DFT results

DFT (r2SCAN) run on CoCr₄MnS₈ [F-43m] finished: mass-specific isochoric heat capacity at 298 K = 0.530 J g⁻¹ K⁻¹